Calculated properties

We ran r²SCAN on the (213) facet of LiCu3 [I4/mmm] and found that its surface energy σ is 1.32 J/m^2.

We ran r2SCAN+rVV10 with HSE06 band edges on triclinic HfZrO4(110) [baddeleyite (110)] deposited on TiO2(100) [P42/mnm] and found that its E_v(HfZrO4) - E_v(TiO2) is -0.0455 eV and its E_c(HfZrO4) - E_c(TiO2) is 1.95 eV.

We ran r2SCAN+rVV10 on tetragonal TiGa3(101) grown on orthorhombic FeAl6(001) and found that its work of interfacial separation is 2.77 J/m^2, its shortest interatomic distance across the interface is 2.45 Å and its Φ(TiGa3) − Φ(FeAl6) is -0.0184 eV.

When tetragonal Co2B(101) grown on orthorhombic Sb2Se3(100) is calculated with r2SCAN+rVV10, the shortest interatomic distance across the interface is 2.18 Å and the interfacial dipole energy is 0.195 eV.

When cubic TaN(100)/L-Mg2NF(001) is calculated with r2SCAN+rVV10 with HSE06 band edges (remark: this method failed a lab check: a barrier's change between two metals on one substrate), the n-SBH is 0.952 eV and the p-SBH is 2.72 eV.

When cubic RuSe2(100) deposited on cubic CaSe(100) is calculated with r2SCAN+rVV10 with HSE06 band edges, the E_v(RuSe2) - E_v(CaSe) is 0.260 eV and the E_c(RuSe2) - E_c(CaSe) is -1.36 eV.

When MoTe2 on PtS2 is calculated with r2SCAN+rVV10, the interlayer binding energy per unit area is 16.1 meV/Å², the interlayer distance is 3.59 Å and the interface dipole potential step is -0.195 eV.

When Cmcm La3TaO7(110) on P-6m2 GaSe(0001) is calculated with r2SCAN+rVV10 with HSE06 band edges, the E_v(La3TaO7) - E_v(GaSe) is -0.336 eV and the E_c(La3TaO7) - E_c(GaSe) is 2.81 eV.

We ran r2SCAN+rVV10 with HSE06 band edges on R-3m TlBiS2(01-12) on F-43m GaAs(100), fit 4 and found that its E_v(TlBiS2) - E_v(GaAs) is -0.173 eV and its E_c(TlBiS2) - E_c(GaAs) is -1.08 eV.

We ran r2SCAN+rVV10 with HSE06 band edges on Cmce Bi2TeO6(010) on F-43m GaP(100) and found that its E_v(Bi2TeO6) - E_v(GaP) is -0.919 eV and its E_c(Bi2TeO6) - E_c(GaP) is -0.166 eV.

When cubic TiW(100) [bcc (100)] grown on zircon-type HfSiO4(110), lattice match 2 is calculated with r2SCAN+rVV10, the shortest interatomic distance across the interface is 2.06 Å and the interfacial dipole energy is -0.319 eV.

We ran r2SCAN+rVV10 on face-centered cubic Pd(100) grown on monoclinic Lu2SiO5(11-1) and found that its shortest interatomic distance across the interface is 2.07 Å and its interfacial dipole energy is 1.18 eV.

We ran r²SCAN on an amorphous LaNbO4/GaN stack (remark: a learned potential made the glass) and found that its volumetric mass density of the gate dielectric is 5.31 g/cm³ and its optical permittivity of the dielectric is 4.21.

When cubic ZnSe(100) deposited on orthorhombic Sr3Sn2O7(100) is calculated with r2SCAN+rVV10 with HSE06 band edges, the E_v(ZnSe) - E_v(Sr3Sn2O7) is 1.84 eV and the E_c(ZnSe) - E_c(Sr3Sn2O7) is 0.0516 eV.

We ran r2SCAN+rVV10 on rhombohedral Ti5Al2C3(0001) grown on monoclinic HfS3(001) (remark: this method failed a lab check: work of separation) and found that its work of interfacial separation is 3.88 J/m^2.

We ran r2SCAN+rVV10 on cubic CdS(110) grown on cubic CuI(110) and found that its work of interfacial separation is 0.846 J/m^2, its shortest interatomic distance across the interface is 2.22 Å and its interfacial dipole energy is 0.0954 eV.

We ran r2SCAN+rVV10 on tetragonal HfH2(101) grown on cubic ScPt3(100) and found that its work of interfacial separation is 4.00 J/m^2, its shortest interatomic distance across the interface is 2.50 Å and its Φ(HfH2) − Φ(ScPt3) is -1.49 eV.

When tetragonal FePd(100) grown on monoclinic Pt5Se4(001) is calculated with r2SCAN+rVV10, the work of interfacial separation is 2.25 J/m^2, the shortest interatomic distance across the interface is 2.66 Å and the Φ(FePd) − Φ(Pt5Se4) is -1.32 eV.

When monoclinic Sc2O3 is calculated with r²SCAN, the electronic part of the relative permittivity at the r²SCAN level is 4.63. In the lab, Sc2O3 (Ia-3) shows an electronic permittivity of 4 (square of refractive index).

When F-43m CuBr(110) on Pm-3m BaSnO3(100), fit 3 is calculated with r2SCAN+rVV10 with HSE06 band edges, the E_v(CuBr) - E_v(BaSnO3) is 1.58 eV and the E_c(CuBr) - E_c(BaSnO3) is 1.19 eV.

We ran r²SCAN on Ti3Ir/amorphous HfO2 (remark: a learned potential made the glass) and found that its vacuum work function of the separated metal slab is 3.53 eV and its work per unit area to separate the interface without relaxation is 3.64 J/m^2.

When antifluorite Ir2P(100) grown on cubic TiC(100) is calculated with r2SCAN+rVV10, the work of interfacial separation is 4.04 J/m^2, the shortest interatomic distance across the interface is 2.10 Å and the Φ(Ir2P) − Φ(TiC) is 0.509 eV.

When P-3m1 Pr2O2S(0001) on Fm-3m KI(100) is calculated with r2SCAN+rVV10, the work of interfacial separation is 0.292 J/m^2, the shortest interatomic distance across the interface is 2.97 Å and the interfacial dipole energy is 0.388 eV.

We ran r2SCAN+rVV10 with HSE06 band edges on the β-YF3-structured YF3(010)/Pd(111) interface and found that its n-SBH is 4.35 eV.